{"compound": "silver interstitial near the heterointerface of an amorphous HfO2 film on amorphous InGaZn4O7", "system": "3.7 Å from interface 2 on the a-InGaZn4O7 side, q = +5: 4 O neighbours, q = +1: 3 O + 3 Zn neighbours", "method": "TASK", "remark": "one site in one model; a metastable level in HSE06; the glass itself may hold the carrier; includes a wider rearrangement of the stack; the defect moves or rebonds away from this site; its depth differs with its charge", "(+4/+1) charge transition level above the VBM of amorphous InGaZn4O7 [eV]": 0.09, "(+2/+1) charge transition level above the VBM of amorphous InGaZn4O7 [eV]": 0.15}